Computed values

* BaPt5 in P6/mmm, (0001) surface, slab: large: DFT-r2SCAN adsorption energy of CO by r2SCAN -2.49 eV
* N1 Zr3 (0001) in P6₃/mmc, slab: large: DFT-r2SCAN adsorption energy of CO by r2SCAN -3.668 eV
* Gd1 Ru2 Si2 (001) in I4/mmm: DFT-r2SCAN adsorption energy of CO by r2SCAN -1.097 eV
* Au1 Si1 V6 (100) in Pm3̄: DFT-r2SCAN adsorption energy of CO by r2SCAN -3.14 eV